crystal; symmetry; case; method; remark; result; lab value
Ti6Sb2N; P-3m1; -; GGA-PBEsol; -; formation energy -0.82 eV/atom; -
Fe2Ga2S5; P-3m1; -; r²SCAN+rVV10; -; net magnetic moment 0.00 μB/atom; -
ZrBe2; Fd-3m; -; GGA-PBE; -; bulk modulus 110 GPa; -
CsSrLuCl6; P-31c; -; GGA-PBE; -; volume 38.8 Å³/atom; -
Sn3Se2Br2; C2/m; -; r²SCAN+rVV10; -; net magnetic moment 0.00 μB/atom; -
CsLiCo4As4; P4/mmm; -; r²SCAN; -; theoretical band gap 0.00 eV; -
SrLa2Sc2O7; I4/mmm; -; PBE0; -; volume 14.1 Å³/atom; -
Mn3NiZnIn; P3m1; -; r²SCAN; -; formation energy -0.09 eV/atom; -
K2LiYBi2; Ibam; -; r²SCAN+rVV10; -; "density 4.54 g/cm³; energy above competing phases 23 meV/atom; cohesive energy 2.89 eV/atom"; -
tripotassium hexafluorocobaltate; P2_1/c; -; r²SCAN+U; -; "largest atomic moment 3.15 μB; magnetisation 0.00 T; lead of parallel spins over the best other order -1 meV per magnetic atom"; -
CsSnAs; Pnma; -; r²SCAN+rVV10; -; volume 35.8 Å³/atom; -
CeAuNS; P4/nmm; spin polarization neglected; r²SCAN; -; volume 17.7 Å³/atom; -
Mn4CuAu; P4/mmm; -; r²SCAN; -; "largest atomic moment 3.90 μB; magnetisation 0.00 T; size of the spin polarisation at Fermi level 0.0 %; lead of parallel spins over the best other order -355 meV per magnetic atom"; -
NaBaVO4; Cmcm; -; HSE; -; theoretical band gap 5.44 eV; -
Ba2LaAs2; R-3m; -; r²SCAN+rVV10; -; net magnetic moment 0.00 μB/atom; -
Co2Si-type diiron phosphide; -; -; GGA-PBE; -; formation energy -0.48 eV/atom; Fe2P (P-62m): formation enthalpy = -39 kcal/mol, or -0.564 eV/atom (298 K)
C15 CaNi2; Fd-3m; -; r²SCAN; -; "largest atomic moment 0.25 μB; magnetisation 0.10 T; size of the spin polarisation at Fermi level 16 %; lead of parallel spins over the best other order 2.8 meV per magnetic atom"; -
tetrataenite (FeNi); -; -; GGA-PBE; -; bulk modulus 188 GPa; -
CeZrAs4; P4mm; -; r²SCAN; -; volume 21.1 Å³/atom; -
Cs3Cl2; R-3m; -; r²SCAN+rVV10; -; net magnetic moment 0.00 μB/atom; -
ordered Cs0.5Na2.5P; Immm; -; LAK; -; volume 30.6 Å³/atom; -
Na2FeAlO4; Pc; -; GGA-PBE; -; theoretical least direct gap 1.82 eV; -
NaPrPt2; Fm-3m; -; r²SCAN; 4f moments left out; net magnetic moment 0.00 μB/atom; -
Au2MnGa; P4/mmm; -; r²SCAN; -; "largest atomic moment 4.24 μB; magnetisation 0.00 T; size of the spin polarisation at Fermi level 0.0 %; lead of parallel spins over the best other order -3.6 meV per magnetic atom"; -